Computed values

rev-vdW-DF2 gives loss of one H from AlH₃(N(CH₃)₃)* to form AlH₂(N(CH₃)₃)* and H* on mixed Al/Co-terminated CoAl(110) (remark: this method missed its lab check; it probably has a faster way to split) an intrinsic activation energy of the surface step, from the adsorbed reactant of 0.04 eV and a TS energy vs. gas-phase reactant of -3.40 eV.
HSE06 ΔSCF on r2SCAN+rVV10 geometries predicts that a B atom (bonded to 3 F, and to N of the surface) of intact adsorbed BF3 on NH₂/NH₃-terminated AlN(0001) (3:1, one adsorbate on each top Al atom) (surface concentration Γ = 1.00 nm⁻²) (remark: its lab check passed, but had no case like this; the slab has an unscreened polarization field; the slab's own field lowers the top's lines by roughly 0.55 eV against the substrate's) has a B 1s core ionization energy (relative to the vacuum level of the surface with no adsorbate, calibrated using one experimental peak) of 197.49 eV.
DD-PBE0 gives N occupying the oxygen site in amorphous 4:2:3 In-Ga-Zn oxide (oxygen position formerly bound to one zinc (2.08 Å) and three indium atoms (2.11, 2.18, 2.21 Å)) (remark: a learned potential made the glass; not checked against measurements, and a related check on crystals missed; one site in one model) an O vacancy filling energy relative to ½N₂ (q = 0 empty, q = -1 filled, E_F at the CBM, negative if exothermic) of 0.27 eV and an O vacancy filling energy relative to ½N₂ (q = +2 empty, q = -1 filled, E_F at the CBM, negative if exothermic) of -0.27 eV.
r2SCAN ΔSCF on r2SCAN+rVV10 geometries gives a Ti atom (bonded to 4 F, and to 3 O of the surface) of intact adsorbed TiF4 on a-Al₂O₃ (7.2 OH/nm²) (surface concentration Γ = 0.90 nm⁻²) (remark: not checked against measurements; one small patch, and a learned potential made the glass; the surface is metastable, as it has a lower form; partly dissociated, with a bond stretched by over 18%; a bond of the surface opens; less sure, as electrons probably drifted into a level that the hole pulls down; less sure for a transition metal in a compound) a Ti 2p3/2 binding energy shift relative to Ti bonded to 4 F in gas-phase TiF₄ of -3.27 eV and a screening contribution to the Ti 2p3/2 binding energy shift with respect to Ti bound to 4 F atoms in gaseous TiF₄ of -2.17 eV.
optB88-vdW//rev-vdW-DF2 predicts that SiBr on the (110) surface of molybdenum (remark: the same calculation in rev-vdW-DF2 missed its lab check) has a formation energy (gas-phase references: SiH₄, HBr, H₂) of -2.44 eV.
transition-state theory on PBEsol with r2SCAN+rVV10's prefactor predicts that a single Ir adatom at a B-type step on Ir(111) with In in every other edge site (remark: the same calculation in r2SCAN+rVV10 missed its lab check on barriers; the adatom is metastable, as it's lower once it enters or rearranges the surface; the added element's arrangement is assumed) has a ledge-diffusion hop rate per path along the step bottom at 25 °C of 0.036 s⁻¹, a ledge-diffusion hop rate per path along the step bottom at 100 °C of 21 s⁻¹, a ledge-diffusion hop rate per path along the step bottom at 250 °C of 31000 s⁻¹ and a ledge-diffusion hop rate per path along the step bottom at 400 °C of 1.7e+06 s⁻¹.
rev-vdW-DF2 gives PtSi(011) (axes b < a < c), Si-terminated, with an atomic Pt adlayer (1.58 nm² surface supercell) (remark: the surface itself rearranges; may be far too high, as forms that rebuild the surface were set aside) a work function at a coverage of 17.7 per nm² of 5.58 eV and a mean Bader charge per adsorbate at 17.7 per nm² of -0.28 e.
DFT (PBEsol) gives perovskite SrTiO3 with 4 Ca for Sr in 8 formula units (one quasi-random cell, (001) film clamped to the lattice of SrRuO3, space group Pm, pseudocubic axes a ≤ b) (remark: not checked against measurements; the perovskite cell's tilts and polarity may come from its cation order; for one orientation of the dopants; omits the quantum motion that keeps real SrTiO3 non-polar; includes local shifts around the defects) an average a-axis polar displacement of titanium atoms of 0.156 angstrom, an average polar displacement of Ti along b of 0.082 angstrom and an average Ti polar off-centering along c of 0.000 angstrom.
RPBE ΔSCF on r2SCAN+rVV10 geometries predicts that a surface Ru atom (bonded to 6 Al and 4 Ru, and to C of the adsorbate; 0.1 Å above the adsorbate-free surface's top heavy atom; one of 2 alike) beside reacted ZnMe2 (split into CH3Zn (on Ru) and CH3 (on Al and Ru)) on pristine RuAl (110) facet (surface concentration Γ = 1.00 nm⁻²) (remark: its lab check passed, but had no case like this; its calibration, in a metal, may not carry over; other products may be lower) has a Ru 3d5/2 core-electron binding energy (CEBE) from E_F on a scale anchored to one measured line of 278.79 eV.
optB88-vdW//rev-vdW-DF2 predicts that the reaction Si2H6* → 2 SiH3* on Si-terminated C49-TiSi2(021) (axes a < c < b) (remark: the same calculation in rev-vdW-DF2 missed its lab check; the path may rise further; only an estimate, as no saddle converged; further bonds break past the saddle) has an intrinsic activation energy of the surface step, from the adsorbed reactant of 0.17 eV and a TS energy vs. gas-phase reactant of -0.22 eV.
a collision-limit estimate on PBE0-D3(BJ) with Lindemann falloff predicts that the gas-phase reaction Ta(CH3O)5 → Ta(CH3O)4 + CH3O (remark: not checked against measurements) has a log10 of the upper limit to the rate constant in s⁻¹ at 300 °C in 100 Pa of N₂ of -17.4.
PBE0-D3(BJ)//ωB97X-D3(BJ) gives the gas-phase dissociative electron attachment e⁻ + NO2 → NO + O⁻ (remark: not checked against measurements) a thermochemical threshold at 0 K of 2.00 eV.
rev-vdW-DF2 predicts that an ordered monolayer of the phosphonic acid C8H19O3P (R-PO(OH)2 → RPO3H* + H*, R = octyl, H* on a surface anion) on bare rutile TiO2(110) (3.49 molecules/nm², 2 per cell) (remark: not checked against measurements; sensitive to the slab's thickness; protons moved, so the layer isn't quite the equation's product) has a ΔE_rxn per molecule (vs uncoated surface + gas, negative if favourable) of -2.93 eV and an area-normalised energy of reaction between the uncoated substrate and the vapour (negative when exothermic) of -10.2 eV/nm².
r2SCAN meta-GGA gives a substitutional nitrogen impurity (N_O) in low-density (4.75 g cm⁻³) amorphous InGaZnO₄ (O site with d(O–Ga) = 1.84 Å and d(O–In) = 2.04, 2.11 Å in the defect-free cell) (remark: a learned potential made the glass; not checked against measurements, and a related check on crystals missed; a single hole may be bound too weakly; one site in one model) an E_CBM - E(0/-) of 0.34 eV and an E(0/-) - E_VBM of 1.02 eV.
PBEsol on r2SCAN+rVV10 geometries gives a free-standing (110) slab of tetragonal (P42/nmc) Hf₀.₅Zr₀.₅O₂ with 8 cation layers (indexed with a = 3.6 Å, b = 3.6 Å, c = 5.2 Å, alternating Hf/Zr layers, no adsorbates) (remark: not checked against measurements; it may have no barrier to the lower form; only metastable) a surface energy (mean of both faces) of 1.73 J/m2, a ΔE vs. bulk monoclinic (P21/c) of 460.0 meV per cation and an absolute vacuum-level difference between the two surfaces of 0.01 eV.
ωB97M-V//ωB97X-D3(BJ) predicts that the gas-phase dissociation SbCl3(PH3)⁺ (in loosely held pieces) → SbCl2(PH3)⁺ + Cl (remark: not checked against measurements; DFT may falsely share the charge between the ion's pieces) has a 0 K dissociation energy of 1.20 eV.